First-principles data

1. Sr5Co2Fe2O11 (C2/m, No. 12): r2SCAN+U density 5.24 g/cm³, energy above competing phases 32 meV/atom
2. HeAlF3 (P-62m, No. 189): r2SCAN+rVV10 volume 10.2 Å³/atom
3. Rb3TaTe4 (Cmc2_1, No. 36): PBE volume 45.4 Å³/atom
4. ZrVF6 (Fm-3m, No. 225): a test of r2SCAN's magnetic order (no splitting calculated) mean altermagnetic splitting in HSE06 0.000 eV
5. EuTaO2N (Pmma, No. 51): r²SCAN computed band gap 0.00 eV
6. Ba3Ta6Si4O26 (P-62m, No. 189): G₀W₀@r2SCAN, before the exciton computed band gap by G0W0, before the exciton 5.20 eV
7. Cs2NbOBr5 (P4/nmm, No. 129): r²SCAN density 4.10 g/cm³, energy above competing phases -9 meV/atom, cohesive energy 3.73 eV/atom
8. Ni2MnF6 (P42/mnm): r2SCAN+U+rVV10 largest atomic moment 4.23 μB, magnetisation 0.00 T, lead of parallel spins over the best other order -27 meV per magnetic atom
9. A15 Nb3Ir: PBE net magnetic moment 0.00 μB/atom
10. NaYBeF6 (P21/m): r²SCAN computed band gap 7.82 eV
11. CsAgFe2Te4 (P2, No. 3): r2SCAN+rVV10 formation energy -0.32 eV/atom
12. La4Ga9Ge (Amm2, No. 38), species: Ge: r²SCAN energy given off on taking up solid Ge 0.12 eV per Ge atom, mass that the first step takes up as Ge 2.9 %
13. Hf2Ni2IrPt3 (Cmmm, No. 65): r²SCAN volume 14.9 Å³/atom
14. hexagonal yttrium oxysulfide (P-3m1, No. 164): r²SCAN electronic permittivity by r2SCAN 4.73
15. TiVF6 (R-3): r2SCAN+U largest atomic moment 2.11 μB, magnetisation 0.32 T, lead of parallel spins over the best other order 8 meV per magnetic atom
16. Ca3PbHgO6 (R-3c): r²SCAN net magnetic moment 0.00 μB/atom
17. ZrMnGe (Pnma, No. 62): r²SCAN net magnetic moment 0.00 μB/atom
18. TaSn2 (Fddd, No. 70): PBE computed band gap 0.00 eV
19. Zr5CuBi3 (P63/mcm): r²SCAN net magnetic moment 0.00 μB/atom
20. hexagonal La2O2S (P-3m1): PBE0 band gap by PBE0 4.84 eV
21. HgPt(CN)2 (Aem2): r2SCAN+rVV10 volume 19.5 Å³/atom
22. Li2MgI4 (I-4, No. 82): r2SCAN+rVV10 net magnetic moment 0.00 μB/atom
23. RbSb2Se4 (P-1, No. 2): r2SCAN+rVV10 formation energy -0.59 eV/atom
24. CdC2O5 (C2): r²SCAN density 3.92 g/cm³, energy above competing phases 109 meV/atom, cohesive energy 5.16 eV/atom
25. Fe2TiO4 (Imma): r2SCAN+U formation energy -2.24 eV/atom; vs experiment: Fe2TiO4 (ulvöspinel, Fd-3m): formation enthalpy -1493.8 kJ/mol (298.15 K)
26. Y3Ni13B2 (P6/mmm, No. 191): r²SCAN density 7.74 g/cm³, energy above competing phases 2 meV/atom, cohesive energy 5.14 eV/atom, states at Fermi level 0.51 per eV per atom
27. NiTeSe (P3m1, No. 156): PBE volume 20.7 Å³/atom
28. Cs5MnS4 (I222, No. 23): PBE volume 41.8 Å³/atom
29. Cs2NaAcI6 (R-3, No. 148): r2SCAN+rVV10 volume 48.1 Å³/atom
30. Mn2CrCl6 (P42/mnm): r2SCAN+U volume 23.1 Å³/atom
31. silica (I4_132, No. 214): r²SCAN computed band gap 6.40 eV; vs experiment: SiO2 (amorphous, fused silica): band gap 9.0 eV (298 K)
32. BaPd2Cu3 (P6/mmm, No. 191): r²SCAN computed band gap 0.00 eV